First-principles data

## baddeleyite (zirconium dioxide), O-site Cl (Cl$_{O}$), charge 0, spin 1/2, on the O site with 3 Zr at a mean 2.09 Å, about C1 symmetry, nucleus: Zr with 7 O at 2.06 to 2.28 Å, 3.12 Å from the atom with the most spin
PBEsol on HSE06 geometries results
remark: hardly checked against measurements for such a metal; much of the isotropic part may be the PAW potential's error; the isotropic part is numerically unsure by about 3 MHz; the orbital term is left out, and may be large; the isotropic part lacks core polarization
⁹¹Zr Fermi contact term A$_{iso}$: 20.4 MHz

## HZO (space group Pc), vacancy–vacancy defect pair (V$_{O}$–V$_{O}$), polar orthorhombic phase, Hf and Zr in alternate (001) planes, charge +1, spin 1/2, on the O site with 1 Hf and 2 Zr at a mean 2.11 Å and the O site with 2 Hf and 2 Zr at a mean 2.19 Å, about C1 symmetry, nucleus: Zr with 5 O at 2.03 to 2.29 Å, 3.93 Å from the atom with the most spin
DD-PBE0 on HSE06 geometries results
remark: the isotropic part is numerically unsure by about 3 MHz; the isotropic part lacks core polarization
⁹¹Zr Fermi contact term A$_{iso}$: -19.7 MHz